- Cd4Zn2SeS3Te2 (space group C2), -4.5% biaxial strain in the (001) plane, other dimensions held: r2SCAN meta-GGA energy relative to the unstrained cell 44.16 meV/atom, mean in-plane stress, positive in tension -6.489 GPa
- CdRb2F2I2 (space group I4/mmm, no. 139), (001)-plane biaxial strain: -0.5%: rev-vdW-DF2 energy relative to the unstrained cell 0.298 meV/atom, mean in-plane stress, positive in tension -0.329 GPa
- Al3P2As (space group I-4m2), +1% biaxial strain in the (001) plane: r2SCAN+D4 energy relative to the unstrained cell 1.731 meV/atom, mean in-plane stress, positive in tension 1.300 GPa
- Zr2N2Se (space group P63/mmc), +0.5% biaxial strain in the (0001) plane: GGA-PBEsol energy relative to the unstrained cell 0.768 meV/atom, mean in-plane stress, positive in tension 1.631 GPa
- PbTi2SnO6 (space group Amm2), +1.2% biaxial strain in the (001) plane: GGA-PBEsol energy relative to the unstrained cell 1.466 meV/atom, mean in-plane stress, positive in tension 1.476 GPa
- AlCdSbSe (space group R3m, no. 160), (0001)-plane biaxial strain: -2%: MS2 energy relative to the unstrained cell 7.829 meV/atom, mean in-plane stress, positive in tension -2.202 GPa
- Ca3AlGa2Si2NbO14 (space group C2, no. 5), -0.5% uniaxial strain parallel to [100]: r2SCAN meta-GGA energy relative to the unstrained cell 0.114 meV/atom, uniaxial stress, positive in tension -0.593 GPa
- InBa2O3Br (space group P4/nmm, no. 129), (001)-plane biaxial strain: -1%: GGA-PBEsol energy relative to the unstrained cell 1.869 meV/atom, mean in-plane stress, positive in tension -1.527 GPa
- Mg2SeTe (space group R3m), -2.4% biaxial strain in the (0001) plane: r2SCAN meta-GGA energy relative to the unstrained cell 8.823 meV/atom, mean in-plane stress, positive in tension -2.010 GPa
- wurtzite GaN (space group P63mc, no. 186), -1.2% uniaxial strain parallel to [1-100]: r2SCAN meta-GGA energy relative to the unstrained cell 1.570 meV/atom, uniaxial stress, positive in tension -3.629 GPa
- Ga2GeTe (space group I-42d, no. 122), +3% (001) biaxial strain, out-of-plane dimension fixed: optPBE-vdW energy relative to the unstrained cell 13.86 meV/atom, mean in-plane stress, positive in tension 2.491 GPa
- BiOsBa2O6 (space group R-3, no. 148), -1.5% uniaxial strain parallel to [1-100]: MACE-MPA-0 (machine-learned potential) (remark: not the ground state; doubtful: the cells may differ in a second way, such as a distortion that only some of them made, so their differences needn't come from the stated change) energy relative to the unstrained cell -0.001 meV/atom, uniaxial stress, positive in tension -0.008 GPa